First-principles data

With r²SCAN, we obtain for the Sn<sub>In</sub>–F<sub>O</sub> pair in bixbyite diindium trioxide a binding energy of the complex (energy cost of separating the pair) for F<sub>O</sub><sup>+1</sup> + Sn<sub>In</sub><sup>+1</sup> ⇌ (F<sub>O</sub>-Sn<sub>In</sub>)<sup>+2</sup> of -0.61 eV.

Calculations on a (110) slab of Al<sub>4</sub>MgO<sub>7</sub> (No. 15) (terminated by O over Al, from the bulk band edges) with HSE06 yield an ionization potential (IP) of 7.98 eV.

With HSE06, we obtain for a (100) slab of half-Heusler PtScSb (No. 216) (terminated by a half layer of Pt over ScSb, from the bulk band edges) an electron affinity χ of 3.13 eV.

With r²SCAN, we obtain for a (10-1) slab of beta-V<sub>4</sub>As<sub>3</sub> (terminated by As over V and VAs) an atom-projected moment m of the V atoms closest to the surface of 1.88 Bohr magnetons.

Calculations on the Ga<sub>Si</sub>–B<sub>Si</sub> pair in 4H-carborundum with HSE06 yield a binding energy of the complex (energy cost of separating the pair) for Fermi energy at the valence band edge of 0.47 eV, a binding energy of the complex (energy cost of separating the pair) for Fermi energy at mid-gap of -0.45 eV, a binding energy of the complex (energy cost of separating the pair) for Fermi energy at the conduction band edge of -0.45 eV and a binding energy of the complex (energy cost of separating the pair) for neutral pair from neutral constituents of 0.47 eV.

With r²SCAN, we obtain for a (102) slab of MnLa<sub>2</sub>BaS<sub>5</sub> (No. 140) (terminated by La over S) an outward shift δz of outer La atoms with respect to mid-slab of -0.34 Å.

Calculations on the (0001) surface of hP16-WB3 (P63/mmc) (ending in half a plane of W over 3 B) with r²SCAN yield a surface energy of 3.91 J/m².

Calculations on a (001) slab of Sn<sub>4</sub>Ag<sub>4</sub>Pr<sub>3</sub> (No. 71) (terminated by Pr over 2 Ag) with r²SCAN yield a work function of 2.78 eV.

Calculations on a (100) slab of Sn<sub>2</sub>RhCa (No. 63) (terminated by Sn2RhCa over Sn2RhCa) with r²SCAN yield a mean of the two principal surface stresses (tension positive) of 1.6 N/m.

Calculations on the point defect Na<sub>Cd</sub> in Cd<sub>2</sub>Na<sub>14</sub>O<sub>9</sub> (No. 147) with r2SCAN with HSE06 band edges (remark: further charges may be stable) yield a ZPL energy for electron capture by the 0 charge state of 1.34 eV, a relaxation energy for electron capture in charge state 0 of 0.73 eV, an average phonon energy for electron capture in charge state 0 of 40 meV, a lower limit of the Huang-Rhys parameter for electron capture at q = 0 of 18.5, a classical barrier for nonradiative electron capture in the 0 charge state of 0.13 eV and a peak emission energy E<sub>em</sub> for electron capture at charge 0 (if radiative) of 0.61 eV.

With r2SCAN+rVV10, we obtain for the (0001) surface of Bi6MnSe10 (R-3m) (ending in Se over Bi, Se, Bi, Se, Se, Bi and Se) an outward shift δz of outer Se atoms with respect to mid-slab of 0.00 Å.

With r²SCAN, we obtain for the (0001) surface of CaZr4(PO4)6 (R-3) (ending in Zr over 3 O) an outward shift δz of outer Zr atoms with respect to mid-slab of -0.67 Å.

Calculations on a (100) slab of Rh<sub>4</sub>YSi<sub>2</sub> (No. 62) (terminated by Rh over Y) with r²SCAN yield a mean of the two principal surface stresses (tension positive) of 3.0 N/m.

Calculations on a (100) slab of Ru<sub>5</sub>Ta<sub>3</sub>B<sub>2</sub> (No. 127) (terminated by Ta over Ru) with r²SCAN yield a work function of 4.74 eV.

Calculations on the point defect Vac<sub>Er</sub> in SnCuEr<sub>3</sub>S<sub>7</sub> (No. 173) with r2SCAN with HSE06 band edges (remark: further charges may be stable; 4f levels left out) yield a transition level ε(−2/−3) measured from the VBM of 1.33 eV and a transition level ε(−2/−3) measured down from the CBM of 1.15 eV.

With r²SCAN, we obtain for the (001) surface of MgTiZn2 (P4/mmm) (ending in half a plane of MgTi over 2 Zn) an atom-projected moment m of the Ti atoms closest to the surface of 0.88 Bohr magnetons.